First-principles data

Task: estimate the r2SCAN meta-GGA result for Nb3ScC4 [Cmmm, no. 65].
Answer: volume per atom 11 Å³/atom

Task: estimate the r2SCAN+rVV10 result for SnBaSeS [P2_1/c, no. 14].
Answer: volume per atom 31 Å³/atom

Q: What does r2SCAN meta-GGA give for Fe7Al [I4/mmm]?
A: The volume per atom is 12 Å³/atom.

Task: estimate the HSE06 hybrid DFT result for Ni7O8 [Cmmm, no. 65].
Answer: volume per atom 9 Å³/atom